DFT results

MgRh₂ (Fd3̄m) was studied in PBEsol+DMFT, where its largest screened d-shell local moment in the paramagnetic phase equals 0.124 μ_B, its largest instantaneous d-shell magnetic moment equals 1.188 μ_B and its effective mass enhancement equals 1.233.

ZrTiVS₆ (P3m1) (cell parameters taken from ZrTiSnS₆) was studied in PBEsol+DMFT, where its largest screened d-shell local moment in the paramagnetic phase equals 1.067 μ_B, its largest instantaneous d-shell magnetic moment equals 1.939 μ_B and its effective mass enhancement equals 1.999.

La2RuC (Immm) was studied in PBEsol+DMFT, where its largest screened d-shell local moment in the paramagnetic phase equals 0.158 μ_B, its largest instantaneous d-shell magnetic moment equals 1.551 μ_B and its effective mass enhancement equals 1.107.

Within PBEsol+DMFT, L12 MnNi₃ (-2% uniaxial deformation along [001]) is found to have a largest screened d-shell local moment in the paramagnetic phase of 3.424 μ_B and a largest instantaneous d-shell magnetic moment of 3.608 μ_B.

Within PBEsol+DMFT, MoSi (Cmcm) is found to have a largest screened d-shell local moment in the paramagnetic phase of 0.104 μ_B, a largest instantaneous d-shell magnetic moment of 1.712 μ_B and an effective mass enhancement of 1.117.

AlW₂Ti (Imm2) was studied in PBEsol+DMFT, where its largest screened d-shell local moment in the paramagnetic phase equals 0.103 μ_B, its largest instantaneous d-shell magnetic moment equals 1.592 μ_B and its effective mass enhancement equals 1.067.

LuCoH6 (R-3m) (+2.25% biaxial strain in the (0001) plane, other dimensions held) was studied in PBEsol+DMFT, where its largest screened d-shell local moment in the paramagnetic phase equals 0.027 μ_B and its largest instantaneous d-shell magnetic moment equals 1.233 μ_B.

Within PBEsol+DMFT, HfTiNiSi₃ (Amm2) is found to have a largest screened d-shell local moment in the paramagnetic phase of 0.185 μ_B, a largest instantaneous d-shell magnetic moment of 1.637 μ_B and an effective mass enhancement of 1.196.